First-principles data

When orthorhombic CuGeO3 (Pmma) (-0.5% biaxial strain in the (001) plane) is calculated with MACE-MPA-0+D3(BJ) (machine-learned potential) (remark: not the ground state), the lowest optical phonon frequency at Γ (imaginary shown as negative) is 58.55 cm-1.